First-principles data

- Si0.5Ge0.5(100) with Si–OH and Ge–H on every dimer, alternating between the two sides of the row, etch step (*GeH)(*Si)2Si(OH) + HF(g) + H2O(g) → (*GeH)(*Si)2SiF + H2O(g) + H2O(g) (HF replacing OH, with H2O as the proton's relay), attack on the 1.66 Å bond of Si, initial distances to O, Si, Si and Ge of 1.66, 2.35, 2.36 and 2.47 Å respectively, 1.22 nm² slab cell: r²SCAN+rVV10 (remark: one random arrangement of the alloy; the saddle covers only part of the step) Si-F distance at the transition state (a bond that the reaction forms) 1.75 Å, O-H bond length at the saddle point, shorter of two new bonds 1.00 Å, O-H distance at the TS (longer of the two bonds formed) 1.52 Å, scissile F–H bond length in the transition structure 1.71 Å, scissile O–H bond length in the transition structure 1.05 Å, scissile Si–O bond length in the transition structure 1.75 Å